DFT results

[the Bethe-Salpeter equation for an X-ray absorption spectrum (on r2SCAN's bands)] (SF₃)(BF₄) (Pnma), element: S: cross-section at the first peak of the S K edge by the Bethe-Salpeter equation = 1.45 Mb